Computed values

Q: What does r²SCAN+rVV10 give for monoclinic BiSc₄Sb₂Te (space group #10)?
A: The Te 5p contribution to N(EF) in states per eV per Te atom is 0.052.

Q: What does DFT-r2SCAN give for rhombohedral Sr-Rh-Cu compound SrRh₂Cu (space group #160)?
A: The Sr 4d contribution to N(EF) in states per eV per Sr atom is 0.13, the Rh 4d contribution to N(EF) in states per eV per Rh atom is 1.16 and the Cu 3d contribution to N(EF) in states per eV per Cu atom is 0.22.

Task: estimate the DFT-r2SCAN result for hexagonal Y-Rh-Pt-Sn compound Y₃Rh₂PtSn₃ (space group #189).
Answer: Y 4d contribution to N(EF) in states per eV per Y atom 0.51, Rh 4d contribution to N(EF) in states per eV per Rh atom 0.49, Pt 5d contribution to N(EF) in states per eV per Pt atom 0.12, Sn 5s contribution to N(EF) in states per eV per Sn atom 0.014 and Sn 5p contribution to N(EF) in states per eV per Sn atom 0.47

Task: estimate the DFT-r2SCAN result for MnNi5Si (space group P4/mmm).
Answer: Mn 3d contribution to N(EF) in states per eV per Mn atom 0.31, Ni 3d contribution to N(EF) in states per eV per Ni atom 0.87 and Si 3p contribution to N(EF) in states per eV per Si atom 0.19

Task: estimate the DFT-r2SCAN result for tetragonal Ta-V-Mo-Ru compound TaVMoRu (space group #99).
Answer: Ta 5d contribution to N(EF) in states per eV per Ta atom 0.21, V 3d contribution to N(EF) in states per eV per V atom 0.44, Mo 4d contribution to N(EF) in states per eV per Mo atom 0.21 and Ru 4d contribution to N(EF) in states per eV per Ru atom 0.24

Q: What does DFT-r2SCAN give for Sc2ZrCu9 (space group R-3m)?
A: The Sc 3d contribution to N(EF) in states per eV per Sc atom is 1.25, the Zr 4d contribution to N(EF) in states per eV per Zr atom is 2.25 and the Cu 3d contribution to N(EF) in states per eV per Cu atom is 0.19.

Q: What does DFT-r2SCAN give for orthorhombic Hf-Ga compound HfGa₂ (space group #65)?
A: The Hf 5d contribution to N(EF) in states per eV per Hf atom is 0.51, the Ga 4s contribution to N(EF) in states per eV per Ga atom is 0.023 and the Ga 4p contribution to N(EF) in states per eV per Ga atom is 0.13.

Task: estimate the r²SCAN+U result for trigonal silver chromium oxide Ag₂CrO₂ (space group #164).
Answer: Ag 4d contribution to N(EF) in states per eV per Ag atom 0.051, Cr 3d contribution to N(EF) in states per eV per Cr atom 0.61 and O 2p contribution to N(EF) in states per eV per O atom 0.24

Q: What does r²SCAN+rVV10 give for monoclinic europium gallium iodide Eu₂GaI (space group #11)?
A: The Eu 5d contribution to N(EF) in states per eV per Eu atom is 0.36, the Eu 4f contribution to N(EF) in states per eV per Eu atom is 0.40, the Ga 4s contribution to N(EF) in states per eV per Ga atom is 0.004, the Ga 4p contribution to N(EF) in states per eV per Ga atom is 0.30 and the I 5p contribution to N(EF) in states per eV per I atom is 0.018.

Task: estimate the DFT-r2SCAN result for rhombohedral Ca-Y-Rh compound Ca₃YRh₈ (space group #160).
Answer: Ca 3d contribution to N(EF) in states per eV per Ca atom 0.11, Y 4d contribution to N(EF) in states per eV per Y atom 0.20 and Rh 4d contribution to N(EF) in states per eV per Rh atom 1.22

Q: What does DFT-r2SCAN give for Ba3Rh2Sn4 (space group C2/m)?
A: The Ba 5d contribution to N(EF) in states per eV per Ba atom is 0.54, the Rh 4d contribution to N(EF) in states per eV per Rh atom is 0.55, the Sn 5s contribution to N(EF) in states per eV per Sn atom is 0.044 and the Sn 5p contribution to N(EF) in states per eV per Sn atom is 0.42.

Task: estimate the DFT-r2SCAN result for orthorhombic barium germanide Ba₃Ge₅ (space group #63).
Answer: Ba 5d contribution to N(EF) in states per eV per Ba atom 0.53, Ge 4s contribution to N(EF) in states per eV per Ge atom 0.015 and Ge 4p contribution to N(EF) in states per eV per Ge atom 0.33